PbRu2SnO6 (R3) / GGA-PBEsol (remark: doubtful: it includes the strain energy of another functional's geometry) / formation enthalpy -1.0 eV atom⁻¹
O$_6$PbSn$_2$Sr (Pmm2) / GGA-PBE / formation enthalpy -1.7 eV atom⁻¹
ordered InP$_{0.6}$As$_{0.4}$ (I-4m2) / PET-OMAD-S (machine-learned potential) / formation enthalpy -0.2 eV atom⁻¹
TiTaGe2 (R-3m) / MACE-MPA-0 (machine-learned potential) / formation enthalpy -0.2 eV atom⁻¹
CN$_2$NbZr$_2$ (I4mm) / r²SCAN (remark: doubtful: it includes the strain energy of another functional's geometry) / formation enthalpy -1.4 eV atom⁻¹
AlO$_4$ScZn (R3m) / MACE-MPA-0+D3(BJ) (machine-learned potential) / formation enthalpy -2.7 eV atom⁻¹
Ga4Se3S (P3m1) / PET-OMat-S+D3(BJ) (machine-learned potential) / formation enthalpy -0.6 eV atom⁻¹
Ag$_3$Rb$_5$ (P3m1) / RPBE / formation enthalpy 0.1 eV atom⁻¹
B$_2$O$_7$Sc$_2$Sr (R32) / GGA-PBEsol / formation enthalpy -3.0 eV atom⁻¹
ordered SrZr$_{0.5}$Hf$_{0.5}$O$_3$ (P4/mmm) / GGA-PBEsol / formation enthalpy -3.4 eV atom⁻¹
MnN$_4$Sc$_2$Si (P-6m2) / PW91 (remark: doubtful: it includes the strain energy of another functional's geometry) / formation enthalpy -0.8 eV atom⁻¹
GaGe$_2$SbSe$_5$ (P3m1) / LDA (remark: doubtful: it includes the strain energy of another functional's geometry) / formation enthalpy -0.3 eV atom⁻¹
La3CoTiO8 (Cmcm) / PBE+U / formation enthalpy -3.3 eV atom⁻¹
WC-type vanadium nitride / BLYP (remark: doubtful: it includes the strain energy of another functional's geometry) / formation enthalpy -1.0 eV atom⁻¹; vs lab value: VN (face centred cubic, Fm-3m): formation enthalpy = -218 kJ/mol
Mo$_2$O$_9$W (P-3m1) / revPBE (remark: doubtful: it includes the strain energy of another functional's geometry) / formation enthalpy -1.8 eV atom⁻¹
Ba$_2$CaCl$_6$ (I4/mmm) / r²SCAN (remark: doubtful: it includes the strain energy of another functional's geometry) / formation enthalpy -2.7 eV atom⁻¹